Computed values

Within DFT (LDA), Zn2AsI (P-6m2) is found to have a density of states at the Fermi level of 0.209 states/eV per atom and a mean Fermi velocity of 5.858 10⁵ m/s.

WAl3 (I4/mmm) was studied in DFT-PBEsol, where its calculated band gap equals 0.00 eV.

Cd2AsI (#156) (in the Hg2AsI lattice) was studied in DFT (LDA), where its calculated band gap equals 0.00 eV.

Within DFT-PBE, Co10NiCu (#156) (+0.8% (0001) biaxial strain) is found to have a lattice constant a of 2.522 Å, a lattice constant c of 24.33 Å, a density of 8.819 g/cm³, a mean distance to the nearest neighbour of 2.466 Å, a shortest distance from Ni to its first shell of neighbours of 2.497 Å and a longest distance from Ni to its first shell of neighbours of 2.522 Å.

Within LAK, aluminum orthoniobate (#115) is found to have a volume of 10.1 Å³ per atom.

Within PET-OMat-S+D3(BJ) (machine-learned potential), In2YAlN4 (#40) is found to have a transverse speed of sound in a polycrystal of 2.967 km/s and an elastic Debye temperature of 404.1 K.

Within DFT-PBE, ordered Cd0.5Zn0.5O (#8) (-2% (001) biaxial strain) is found to have an energy relative to the unstrained cell of 4.572 meV/atom and a mean in-plane stress, positive in tension of -2.438 GPa.

Within DFT (r2SCAN), In2GaN3 (#44) is found to have a formation energy of -0.24 eV per atom.